Computed values

r²SCAN gives Pt2LaSr [P21/m, #11] an EFG asymmetry parameter η at the La site of 0.50. r²SCAN gives Zn2Au2Mg2La [R-3m, #166] an EFG asymmetry parameter η at the Au site of 0.00, an unsigned quadrupole coupling constant (QCC) of Au of 285 MHz and a highest nuclear quadrupole resonance frequency of gold of 143 MHz. r²SCAN predicts that SnFeCu2S4 [P-42m, #111] has an EFG asymmetry parameter η at the Cu site of 0.17. r²SCAN+rVV10 predicts that HgPbTlCl5 [C2/c, #15] has an EFG asymmetry parameter η at the Tl site of 0.15, a principal component of the electric field gradient at the mercury site of -11.1 ×10²¹ V/m² and an EFG asymmetry parameter η at the Hg site of 0.44. r²SCAN gives Y3Al2Si2 [Immm] an EFG asymmetry parameter η at the Al site of 0.47 and an EFG asymmetry parameter η at the Si site of 0.42. r²SCAN predicts that SrAuZn2Ga [Imm2] has an EFG asymmetry parameter η at the Sr site of 0.06, a principal component of the electric field gradient at the gold site of 9.38 ×10²¹ V/m² and an EFG asymmetry parameter η at the Au site of 0.93. r²SCAN predicts that Y3Si2 [Immm, #71] has an EFG asymmetry parameter η at the Si site of 0.32. r²SCAN gives MgY2LaC [P4/mmm, #123] an EFG asymmetry parameter η at the Y site of 0.05. r²SCAN predicts that Ir3Rh4Fe2 [C2/m, #12] has an EFG asymmetry parameter η at the Fe site of 0.43. r²SCAN+U gives Ni3CuCs2F12 [R-3m, #166] an EFG asymmetry parameter η at the Ni site of 0.05. r²SCAN predicts that AuPd2La [Pmma, #51] has an EFG asymmetry parameter η at the La site of 0.50, a principal component of the electric field gradient at the gold site of -14.3 ×10²¹ V/m² and an EFG asymmetry parameter η at the Au site of 0.05. r²SCAN gives PtRhMoV [Pmmm, #47] an EFG asymmetry parameter η at the Mo site of 0.86. r²SCAN predicts that ZrPd6Au5 [Cmmm] has an EFG asymmetry parameter η at the Zr site of 0.06. r²SCAN predicts that VRuIr2 [Ama2] has an EFG asymmetry parameter η at the Ru site of 0.45. r²SCAN gives WNiIr [Imm2] an EFG asymmetry parameter η at the W site of 0.46. r²SCAN gives FeCoNiIr [Pmmm] an EFG asymmetry parameter η at the Co site of 0.62. r²SCAN+rVV10 gives IrFeSr2 [R3m, #160] an EFG asymmetry parameter η at the Fe site of 0.46, a principal component of the electric field gradient at the iridium site of -7.26 ×10²¹ V/m², an EFG asymmetry parameter η at the Ir site of 0.72, an unsigned quadrupole coupling constant (QCC) of Ir of 143 MHz and a highest nuclear quadrupole resonance frequency of iridium of 77.5 MHz. r²SCAN predicts that In4PtRhY2 [Amm2, #38] has an EFG asymmetry parameter η at the Rh site of 0.07, a principal component of the electric field gradient at the platinum site of 8.75 ×10²¹ V/m² and an EFG asymmetry parameter η at the Pt site of 0.76. r²SCAN gives MgRh2Ir [Cmmm] an EFG asymmetry parameter η at the Rh site of 0.67. r²SCAN predicts that SnPtNb2 [P4/mmm, #123] has an EFG asymmetry parameter η at the Nb site of 0.26, a principal component of the electric field gradient at the platinum site of -23.5 ×10²¹ V/m² and an EFG asymmetry parameter η at the Pt site of 0.00. r²SCAN+rVV10 predicts that Li2OsBr6 [P-31m] has an EFG asymmetry parameter η at the Br site of 0.21. r²SCAN predicts that Ir2NiCo [I-4m2, #119] has an EFG asymmetry parameter η at the Ni site of 0.97. r²SCAN gives PtNi2Co [Pmm2, #25] an EFG asymmetry parameter η at the Co site of 0.19, a principal component of the electric field gradient at the platinum site of -11.1 ×10²¹ V/m² and an EFG asymmetry parameter η at the Pt site of 0.78. r²SCAN predicts that Sn2Au2Ag [Immm, #71] has an EFG asymmetry parameter η at the Ag site of 0.30, a principal component of the electric field gradient at the gold site of 5.83 ×10²¹ V/m², an EFG asymmetry parameter η at the Au site of 0.25, an unsigned quadrupole coupling constant (QCC) of Au of 77.2 MHz and a highest nuclear quadrupole resonance frequency of gold of 39.0 MHz.